Simulation summary

| Formula | Space group | Case | Theory | Electron work function [eV] |
|---|---|---|---|---|
| lanthanum platinum silicide LaPt2Si2 | #129 | (112) surface | r2SCAN+rVV10 | 3.88 |